First-principles data

The (103) surface of NiCrGdSmSi4 [#59] was studied in r2SCAN meta-GGA, where its vacuum work function equals 3.53 eV. Hf2TeO6 [#2] was studied in r2SCAN+rVV10, where its formation energy per atom equals -2.90 eV/atom. Within r2SCAN meta-GGA, ScMg3N3 [#46] is found to have a volumetric mass density of 2.99 g/cc, an energy above the convex hull of competing phases of 105 meV/atom and a cohesive energy of the solid of 4.54 eV/atom. Within r2SCAN+rVV10, CuMnVSe4 [P4122] is found to have a magnetic moment per atom of 0.71 Bohr magnetons per atom.